Simulation summary

Crystal, Space group, Functional, Bulk modulus [GPa]
LaRuO4F, C2/m, r2SCAN meta-GGA, 49
intermetallic Sc2CoAgSn2, P3m1, r2SCAN meta-GGA, 82